DFT results

compound  symmetry  theory  E_f [eV/atom]
Ta₃Se₂  #139  SCAN+rVV10  -0.52